DFT results

Ag4In (space group I4/m) | r2SCAN meta-GGA | total magnetic moment per atom: 0.00 μB/atom